DFT results

SrNiF₄ (Cmc2₁, orthorhombic)
functional: r²SCAN+U
distance between the nearest nickel and fluorine atoms: 1.97 Å
distance between the nearest strontium and fluorine atoms: 2.46 Å

PbSn(PO₄)₂ (P2₁/c, monoclinic)
functional: r²SCAN
distance between the nearest phosphorus and oxygen atoms: 1.50 Å
distance between the nearest tin and oxygen atoms: 2.02 Å
distance between the nearest lead and oxygen atoms: 2.29 Å

Ti4Ni3Rh (R-3m)
functional: r²SCAN
distance between the nearest titanium and nickel atoms: 2.52 Å
distance between the nearest titanium and rhodium atoms: 2.65 Å

CsZnNpS₃ (Cmcm, orthorhombic)
functional: r²SCAN+rVV10
distance between the nearest zinc and sulfur atoms: 2.30 Å
distance between the nearest neptunium and sulfur atoms: 2.81 Å
distance between the nearest cesium and sulfur atoms: 3.51 Å

RaCoPoO₆ (C2, monoclinic)
functional: r²SCAN+U
distance between the nearest cobalt and oxygen atoms: 1.84 Å
distance between the nearest polonium and oxygen atoms: 2.04 Å
distance between the nearest radium and oxygen atoms: 2.76 Å

Ta₃Co₂₀B₆ (Fm3̄m, cubic)
functional: r²SCAN
distance between the nearest cobalt and boron atoms: 2.08 Å
distance between the nearest tantalum and cobalt atoms: 2.44 Å

CuPdBr₄ (C2/m, monoclinic)
functional: r²SCAN+rVV10
distance between the nearest copper and bromine atoms: 2.41 Å
distance between the nearest palladium and bromine atoms: 2.45 Å

Sr₂Cu₂Zn₃ (C2/m, monoclinic)
functional: r²SCAN
distance between the nearest copper and zinc atoms: 2.50 Å
distance between the nearest strontium and copper atoms: 3.05 Å